With optB88-vdW//rev-vdW-DF2, we obtain for MoBr/Mo(321) (remark: the same calculation in rev-vdW-DF2 missed its lab check; some starts fell apart, so it may be short-lived) an E$_{form}$ (ref. Mo(s), HBr(g), H$_{2}$(g)) of -2.08 eV.
With r²SCAN+rVV10, we obtain for the added Zn atom (originally bonded to 5 F) carrying 2 Cl (the surface has 2 F fewer) on ZnF$_{2}$ (110) with one ZnF$_{2}$ unit added (cell area 1.65 nm²) a net Bader charge on the Zn atom of 1.33 e, an overall QTAIM (Bader) charge of the ligands of -1.16 e, an outward relaxation of the Zn atom of 0.12 Å, a minimum Zn-surface bond length of 2.08 Å and a no. of Zn-surface bonds left of 3.
With r²SCAN-D4//ωB97X-D3(BJ), we obtain for the gas-phase dissociation CoCp(CO) → Co(CO) + Cp (remark: not checked against measurements) a bond cleavage energy at 0 K of 3.87 eV.
Calculations on the jump of one host Zr atom into a neighboring Zr vacancy in ZrAl [Cmcm] (3.37 Å jump with fractional vector 1, 0, 0) with PBEsol + a wind-force scattering model (remark: the same calculation in r2SCAN missed its lab check; the calculated sign isn't robust; its sign is often wrong in transition metals) yield a K (= Z*$_{w}$·ρ, j ∥ jump direction, negative along the electron flow) of 2 μΩ-cm.
With r2SCAN, we obtain for Ga on N's site in wurtzite GaN [P63mc] (net spin 2 μB at charge +2 and 3 μB at charge +1) (remark: such values missed their lab check) a FWHM at 0 K of the luminescence from electron capture by a centre of charge +2 of 0.40 eV.
Calculations on Ta in an interstitial position in c-BAs (+1 charge state, excluding phonon scattering by free carriers) with r²SCAN + T-matrix and Boltzmann transport (remark: this method missed its lab check on dopants that give free carriers; rough, as it's largely extrapolated to long waves) yield a phonon thermal conductivity at 300 K and a defect density of 1 × 10²¹ cm⁻³ of 18.4 W m⁻¹ K⁻¹.
With LAK, we obtain for delta-ZrH2 [Fm-3m] (r2SCAN structure) (remark: the lattice has imaginary phonons at 295 K in one or more functionals) a ρ₀λ product (constant mean free path approximation) of 13.6 ×10⁻¹⁶ Ω m².
With DD-RSH-CAM, we obtain for Mo incorporated on the Y sublattice in rhombohedral YOF [R-3m] a FWHM at 300 K of the luminescence from electron capture by a centre of charge +2 of 0.84 eV.
With r²SCAN ΔSCF on r²SCAN+rVV10 geometries, we obtain for a C atom (in C3H9Si; bonded to 3 H and Si; C-Si 1.87 Å) of the adsorbed product of the step SiMe3(NMe2) → SiMe3* + NMe2* on clean rutile TiO$_{2}$(110) surface (adsorbate coverage of 0.87 per nm²) (remark: its lab check passed, but had no case like this; the product may have lower forms) a C 1s core-electron binding energy (CEBE) from the adsorbate-free substrate's vacuum level on a scale anchored to one measured line of 289.78 eV.
Calculations on an isolated pair of neutral V and Nb atoms (lowest electronic state found, relative to the separate atoms) with scalar-relativistic r²SCAN (remark: not checked against measurements; r2SCAN's free V atom has a configuration that isn't the lowest in CCSD(T)) yield an interaction energy ΔE$_{int}$ at 0.9 Å of 170.7 eV, an interaction energy ΔE$_{int}$ at 1 Å of 99.37 eV, an interaction energy ΔE$_{int}$ at 1.1 Å of 57.82 eV, an interaction energy ΔE$_{int}$ at 1.2 Å of 32.75 eV, an interaction energy ΔE$_{int}$ at 1.3 Å of 17.41 eV and an interaction energy ΔE$_{int}$ at 1.4 Å of 8.204 eV.
With HSE06, we obtain for Si incorporated on the Ge sublattice in α-quartz GeO$_{2}$ (most favourable atomic arrangement for each defect charge) (remark: not checked against measurements) a lowest eigenvalue of the elastic dipole tensor in charge state 0 (positive for lattice expansion) of -1.8 eV, an intermediate eigenvalue of the elastic dipole tensor in charge state 0 (positive for lattice expansion) of -1.0 eV and a P$_{1}$ in the 0 charge state (elastic dipole principal values ordered P$_{1}$ ≥ P$_{2}$ ≥ P$_{3}$, positive for dilatation of the crystal) of -0.3 eV.
Calculations on monoclinic (P21/c) ZrO2 (clamped to the polar phase's (111) plane at -3% biaxial strain, in its own lowest orientation) with r²SCAN+rVV10 yield a mean net Bader charge of Zr of 2.68 e and a mean net Bader charge of O of -1.34 e.